Simulation summary

Formula  Symmetry  System  Functional  Remark  Result
the reaction SiCl2* → SiCl* + Cl* on Si-terminated Mo3Si(110) precovered with 11.8 O per nm²  -  1.35 nm² cell  r2SCAN+rVV10//rev-vdW-DF2  the same calculation in rev-vdW-DF2 missed its lab check on clean surfaces' barriers; the surface itself rearranges; the layer rearranges into a higher form than its reference, and a lower one may exist; the layer has a lower arrangement that the search missed; the saddle has no imaginary mode on a rigid slab  activation barrier relative to the adsorbed reactant 0.56 eV
reaction HfCp2Cl2* + Si* → HfCp2Cl* + SiCl* on Si-terminated HfSi(210) (axes b < c < a)  -  -  harmonic transition-state theory on rev-vdW-DF2  this method missed its lab check on barriers; only an estimate, as no saddle converged  log10 of the forward rate constant in s⁻¹ at 200 °C, per site at unit coverages 6.0; log10 of the forward rate constant in s⁻¹ at 300 °C, per site at unit coverages 7.1; log10 of the forward rate constant in s⁻¹ at 400 °C, per site at unit coverages 7.8; log10 of the backward rate constant in site⁻¹ s⁻¹ at 300 °C and unit coverages 11.0
NbC (columbium carbide)  Fm-3m, #225  substitutional Si impurity at the C site  optB86b-vdW on r2SCAN geometries  not checked against measurements  heat of solution of silicon (references: bulk Si, diamond-phase carbon) 3.19 eV
α-aluminum(III) oxide  R-3c, #167  pair made of a substitutional Y impurity at the Al site and a substitutional Zr impurity at the Al site, charge -1, spin 1, about C1 symmetry, nucleus: Al with 6 O at 1.73 to 2.05 Å, 3.64 Å from the atom with the most spin  DD-PBE0 on HSE06 geometries  the isotropic part lacks core polarization  isotropic hyperfine parameter a for ²⁷Al 9.42 MHz; ²⁷Al anisotropic hyperfine constant b (A∥ = a + 2b) 0.68 MHz
bare Ta(110) slab  -  C atom (in CH3; bonded to 3 H, and to 3 Ta of the surface) of the adsorbed product of the step GaMe3 → GaMe2* + Me*, θ = 0.81 nm⁻²  RPBE ΔSCF on r2SCAN+rVV10 geometries  not checked against measurements; the product may have lower forms  ΔBE(C 1s) vs. C bonded to 3 H and Ga in GaMe3(g) (adsorbate-free surface work function added) -0.63 eV
an O vacancy with added H near the interface of amorphous HfO2 on amorphous SiO2  -  2.0 Å into the amorphous HfO2 from interface 1  DFT-r2SCAN  one site in one model; not checked against measurements  Eb(H) at constant q = 0 (vs. free H atom, Eb > 0 means bound) 2.53 eV
hydroxylated monoclinic ZrO2(001), with 7.5 bridging OH per nm²  -  Si atom (in C3H9Si; bonded to 3 C, and to O of the surface) of reacted SiMe3Cl (split into C3H9Si (on O) and Cl (on Zr)), coverage 0.93 per nm²  r2SCAN on r2SCAN+rVV10 geometries  other products may be lower  Bader atomic charge q(Si) in the electronic ground state 2.88 e; Q_Bader of Si (final state, incl. core-hole charge) 2.11 e; adsorbate's uptake of Bader electrons in response to core ionisation (overstates the charge transfer) 0.27
MoF5/Si2Cl6/H2 thermal ALD of MoSi2 on Mo/Si-terminated tetragonal MoSi2(110)  -  doses: 10 Pa for 2 s then 100 Pa for 10 s then 100 Pa for 10 s, with 5 s purges  a mean-field microkinetic model on RPBE//rev-vdW-DF2 (worse than guessing on published processes)  this model missed its lab check; growth from the precursor alone may be false; some by-products' volatility is assumed; no growth of MoSi2; that may be false, as this functional puts deposition too far uphill  net growth per cycle (GPC) of Mo at 100 °C 0.00 atoms/nm²; net growth per cycle (GPC) of Si at 100 °C 0.00 atoms/nm²; net growth per cycle (GPC) of Mo at 200 °C 0.00 atoms/nm²; net growth per cycle (GPC) of Si at 200 °C 0.00 atoms/nm²; net growth per cycle (GPC) of Mo at 300 °C -0.021 atoms/nm²; net growth per cycle (GPC) of Si at 300 °C -0.042 atoms/nm²
Si(100)-(2×1), with one OH and one H on each dimer, and every OH on the same side of the row  -  reaction O-H* + AlMe2(OiPr) → O-AlMe(OiPr)* + CH4 (first ligand exchange), 1.18 nm² cell  HSE06-D3(BJ)//r2SCAN+rVV10 with a ωB97M-V cluster correction  r2SCAN+rVV10 missed its lab check on barriers  ΔE‡ relative to the adsorbed reactants 0.91 eV; transition state energy ETS referenced to the non-interacting reactants -0.83 eV; reverse activation energy relative to the adsorbed products 1.56 eV
Zn at the Σ5 (310)[001] symmetric tilt grain boundary in fcc Ir  -  1.07 solute atoms per nm²  DFT-r2SCAN  this method missed its lab check  minimum segregation energy over all sites, relative to the most stable bulk Ir site (negative if bound) -0.31 eV
inward diffusion of S at the Si-terminated C54-TiSi2(111) surface  -  axes a < b < c, 1.5 S atoms/nm², from its most stable site up to 2.15 Å deep to that 2.15 to 4.3 Å deep  r2SCAN+rVV10 on rescaled rev-vdW-DF2 geometries  not checked against measurements; the clean surface is partly reconstructed; a host atom moved far off its site; metastable, as a structure with a displaced host atom lies lower; the saddle leads to a state with a displaced host atom; not the effective barrier, as the route passes a lower minimum that would trap the atom  transition-state energy relative to the initial state, excluding zero-point energy 2.29 eV
CoAl  Pm-3m  in compression along [111], other stresses relaxed  DFT-r2SCAN  past the first instability in r2SCAN  stored elastic energy at 18% strain in compression 796.0 meV/atom; stored elastic energy at 20% strain in compression 1049.4 meV/atom; stored elastic energy at 22% strain in compression 1356.0 meV/atom; stored elastic energy at 24% strain in compression 1722.6 meV/atom; stored elastic energy at 26% strain in compression 2157.9 meV/atom; stored elastic energy at 28% strain in compression 2673.5 meV/atom
reaction Al(C2H5)2(EtCp)* → Al(C2H5)2* + (EtCp)* on Al/Ir-terminated IrAl(110)  -  -  harmonic transition-state theory on r2SCAN+rVV10//rev-vdW-DF2  the same calculation in rev-vdW-DF2 missed its lab check on barriers; an adsorbate's ring lies on the surface, and has nearly left its metal  log10 of the forward rate coefficient in s⁻¹ at 200 °C 4.7; log10 of the forward rate coefficient in s⁻¹ at 300 °C 6.2; log10 of the forward rate coefficient in s⁻¹ at 400 °C 7.3
the reaction AlH2* + NiCl2* → AlH2Cl* + NiCl* on Al-terminated Ni2Al3(10-11)  -  -  harmonic transition-state theory on rev-vdW-DF2  this method missed its lab check on barriers  log10 of the forward rate constant in s⁻¹ at 200 °C, per site at unit coverages 5.0; log10 of the forward rate constant in s⁻¹ at 300 °C, per site at unit coverages 6.4; log10 of the forward rate constant in s⁻¹ at 400 °C, per site at unit coverages 7.4; log10 of the backward rate constant in site⁻¹ s⁻¹ at 300 °C and unit coverages 5.3
SiI(CH3)3 + HI → SiI2(CH3)2 + CH4 TS (protolysis, gas phase)  -  S = 0 pathway  ωB97X-D3(BJ)  -  modulus of the imaginary frequency ω‡ 237 cm-1; r(Si–H) for the extra bond linking the two reactants 1.82 Å; Mayer bond order of the extra silicon–hydrogen bond connecting the two reactant fragments 0.19; sum of Hirshfeld charges on the atoms of the first reactant 0.31 e
BN (boron nitride)  F-43m, #216  pair made of a N vacancy and interstitial H, charge +1, spin 1/2, about C3v symmetry, nucleus: N with 4 B at 1.54 to 1.56 Å, 2.21 Å from the atom with the most spin, mean of 3 alike  PBEsol on HSE06 geometries  -  a_iso(¹⁴N) 4.11 MHz; ¹⁴N anisotropic hyperfine constant b (A∥ = a + 2b) 1.07 MHz; ∫(ρ↑ − ρ↓) dV over the atom's Voronoi cell 0.014 electrons
Si-Ge bond breaking by HF(aq) in SiGe modeled as a Si(GeH3)(OH)2-GeH3 cluster  -  1 extra explicit H2O, 1 M etchant, associative mechanism  ωB97M-V/SMD//B3LYP-D4  this method missed its lab check; the change with temperature is unreliable; ωB97M-V's barriers for Ge and SiGe are far above those from measured etch rates  overall free-energy barrier ΔG‡ (80 °C, largest climb from the reactants or any earlier minimum) 88.1 kJ mol⁻¹; log₁₀(k_TST/s⁻¹) per bond (80 °C, [etchant] = 1 M) -0.2
O interstitial in 2:3:1 (In:Ga:Zn) amorphous In-Ga-Zn oxide  -  -  DFT-r2SCAN  a learned potential made the glass; not checked against measurements; it may sooner change its charge at most sites; a lower hop is often missed  standard deviation over sites of the lowest single-hop barrier (charge 0, the O-O bond passes to another pair of O) 0.26 eV
a-In–Ga–Zn–O with cation ratio In:Ga:Zn = 1:2:1  -  O atom (bonded to 1 In, 1 Ga and 1 Zn; 2.53 Å from the defect) at interstitial H (charge -1; as a hydroxyl; nearest metals Ga at 2.3 Å, Ga at 2.3 Å, Zn at 2.8 Å, Zn at 3.0 Å and In at 3.0 Å)  LAK on r2SCAN geometries  such values missed their lab check; a learned potential made the glass; metals trap two of the electrons, and in HSE06 such forms are almost never as stable as charge +1; includes a lasting rearrangement of the glass  electric quadrupole coupling constant C_Q of the O-17 nucleus 4.89 MHz
HfZrO4 (hafnium zirconate)  Pc, #7  pair made of a substitutional F impurity at the O site and interstitial H, O site, 1 Hf + 2 Zr neighbours at a mean 2.11 Å, net moment 0 μB at charge +2 and 1 μB at charge +1  HISS  one charge is never the lowest (negative U); the pair isn't bound at some charges; the host also self-traps holes; such values missed their lab check  emission bandwidth at 0 K for hole capture by a center of charge +1 0.58 eV
gaseous Si(OH)3(OMe)  -  name: trihydroxy(methoxy)silane  binary-encounter-Bethe (BEB) theory on G0W0 levels//ωB97X-D3(BJ)  not checked against measurements  electron energy at the ionization cross section maximum 88 eV
Sb_n cluster (n = 4) on silylated α-cristobalite SiO2(101) (OSiMe3 coverage 2.4 nm⁻², OH coverage 2.4 nm⁻²)  -  lowest total energy among the structures sampled, no cluster-surface reaction  r2SCAN+rVV10  this method missed its lab check; may include a change of the surface itself  per-atom atomisation energy of the adsorbed cluster into gas-phase atoms, leaving the clean slab 2.37 eV
monoclinic HfO2  P21/c  C on O's site next to Sn on Hf's site, charge +1, spin 1/2, on the O site with 3 Hf at a mean 2.08 Å, about C1 symmetry, nucleus: O with 1 C at 1.41 Å and 2 Hf at 2.13 to 2.22 Å, 1.41 Å from the atom with the most spin  DFT-HSE06  this charge is never the stable one; the sign means little, as η is near 1  CQ(¹⁷O) -7.98 MHz; electric field gradient asymmetry parameter 0.91
anatase TiO2 (I41/amd) with Sn on 1.56% of the Ti sites (4.6×10²⁰ cm⁻³)  -  periodic array of neutral dopants, at the undoped r2SCAN lattice, no spin-orbit coupling  LAK on r2SCAN geometries  not checked against measurements  impurity potential seen by electrons 0.12 eV from EC at a crystal momentum transfer of 0.66 Å⁻¹ (rms matrix element × V_cell) 59 eV Å³
amorphous In-Ga-O with In:Ga = 1:1  -  O atom (bonded to 3 In and 1 Ga; 3.16 Å from the defect) at an O vacancy (charge +2; the missing O was bonded to 2 In and 1 Ga; nearest metals In at 2.3 Å, In at 2.4 Å, Ga at 3.3 Å, In at 3.4 Å and In at 3.6 Å)  DFT-r2SCAN  such values missed their lab check; a learned potential made the glass  electric quadrupole coupling constant C_Q of the O-17 nucleus 1.27 MHz; quadrupolar asymmetry parameter ηQ 0.89
MgO  Fm-3m  Hf on Mg's site, charge 0, spin 1, about C2h symmetry, nucleus: O with 5 Mg at 2.03 to 2.18 Å and 1 Hf at 2.21 Å, 2.21 Å from the atom with the most spin, mean of 2 alike  DFT-HSE06  -  ¹⁷O isotropic hyperfine coupling constant -9.70 MHz; electron–nuclear dipolar coupling constant T for ¹⁷O (A∥ = A_iso + 2T) -2.27 MHz; CQ(¹⁷O) 0.55 MHz; electric field gradient asymmetry parameter 0.19; ∫(ρ↑ − ρ↓) dV over the atom's Voronoi cell 0.085 electrons; integrated s spin density inside the atomic PAW sphere 0.002 electrons
orthorhombic (Pca2_1) Hf0.5Zr0.5O2(001) ferroelectric capacitor with O-terminated IrO2(100) electrodes at zero bias  -  8 cation planes thick, ordered alloy, rutile IrO2 strained to fit the film, abrupt single-domain model, polarization counted from cubic fluorite, with 1/2 O added for each outermost cation at its top interface, polarized toward the top interface, reached by spontaneous reversal from the opposite polarity, planes counted from the interface that the polarization points away from  r2SCAN+rVV10  not checked against measurements  PDOS of cation plane 7 at the Fermi level 0.0025 per eV per cation; PDOS of cation plane 8 at the Fermi level 0.040 per eV per cation
wurtzite AlN  P63mc  Fe on Al's site, charge +1, spin 2, about C3v symmetry, nucleus: N with 1 Fe at 1.89 Å and 3 Al at 1.95 Å, 1.89 Å from the atom with the most spin  r2SCAN on HSE06 geometries  in a test radical the isotropic part was over 25% off the all-electron value  a_iso(¹⁴N) 0.37 MHz; ¹⁴N anisotropic hyperfine constant b (A∥ = a + 2b) -2.55 MHz
an extra Ti atom in amorphous Ta40W35Si25  -  relaxed from the largest voids, mean over sites  DFT-r2SCAN  a learned potential made the glass  QB(Ti) at the TS of the lowest-Ea hop 0.98 e; atoms-in-molecules (AIM) volume of Ti at the saddle of the easiest diffusion jump 10.5 Å³; local magnetic moment of Ti at the transition state of the lowest-barrier jump 0 μB; minimum Ti–neighbour separation at the saddle point of the most facile hop 2.47 Å
gaseous AlCl2(OiPr)  -  name: dichloro(isopropoxo)aluminium  G0W0@ωB97X-D3(BJ)//ωB97X-D3(BJ)  not checked against measurements  binding energy of occupied level 14, counted from the highest, with levels of like energy grouped 16.7 eV; binding energy of occupied level 15, counted from the highest, with levels of like energy grouped 20.0 eV; binding energy of occupied level 16, counted from the highest, with levels of like energy grouped 22.8 eV; binding energy of occupied level 17, counted from the highest, with levels of like energy grouped 24.9 eV; binding energy of occupied level 18, counted from the highest, with levels of like energy grouped 25.2 eV; binding energy of occupied level 19, counted from the highest, with levels of like energy grouped 30.9 eV
P3̅m1 HfS2 with Nb at 6.2×10²⁰ cm⁻³ on 4.17% of Hf sites  -  bulk layered crystal, periodic array of neutral dopants, at the undoped r2SCAN+rVV10 lattice, site symmetry 2/m, no spin-orbit coupling  TASK on r2SCAN+rVV10 geometries  not checked against measurements; another form is close in energy, and other methods may prefer it  ΔEV on doping (host-core aligned) -0.004 eV; retained spectral weight at the valence band maximum (VBM) 100 %; Nb character of the VBM 0.0 %; VBM exchange splitting ΔEex (minority − majority) 0.000 eV
the reaction Ni(iPr-dad)2* → Ni(iPr-dad)* + iPr-dad* on Ni/Si-terminated NiSi(111) precovered with 2.6 H per nm²  -  1.54 nm² cell, iPr-dad: 1,4-diisopropyl-1,4-diazabutadiene  RPBE//rev-vdW-DF2  the layer rearranges into a higher form than its reference, and a lower one may exist; DFT didn't follow the whole path; the saddle is mainly another motion than the bond's breaking; the reactant is unbound in this method, so this means little  activation barrier relative to the adsorbed reactant 1.75 eV